Simulation summary

1. TiCdLu₂O₆ in Cm: HSE calculated Eg^dir 4.52 eV
2. VReCl6 in P-31m: HSE calculated Eg^dir 1.34 eV, ρ 2.97 g/cc
3. RhSCl in P6₃mc: HSE calculated Eg^dir 2.75 eV
4. CaBaCs₂Sb₂ in P-4m2: HSE calculated Eg^dir 1.85 eV